Calculated properties

## Cu₂ZnSiSSe₃ [Cm], Cm order with 67% unlike pairs
hybrid DFT (HSE06) results
volume: 20.6 Å³/atom